First-principles data

Compound, Symmetry, System, Method, Remark, Result
orthorhombic rhodium silicide (RhSi), Pnma, "solute Y atoms, chemical potentials bounded by the elemental phases or spontaneous vacancy formation, competing compounds not considered", PBEsol on r2SCAN geometries, the same calculation in r2SCAN missed its lab check; may not be converged with the cell's size; this route is in doubt, "Q (V_Rh mechanism, equilibrium, Rh-rich, from the most stable site) 6.20 eV; equilibrium activation energy Q for diffusion via Rh vacancies in the Si-rich limit, measured from its lowest-energy site 2.16 eV"
cubic rhodium aluminide (RhAl), Pm3̄m, "solute Zr atoms, chemical potentials bounded by the elemental phases or spontaneous vacancy formation, competing compounds not considered", RPBE on r2SCAN geometries, the same calculation in r2SCAN missed its lab check; may not be converged with the cell's size; this route is in doubt, "Q (V_Rh mechanism, equilibrium, Rh-rich, from the most stable site) 8.49 eV; equilibrium activation energy Q for diffusion via Rh vacancies in the Al-rich limit, measured from its lowest-energy site 3.73 eV"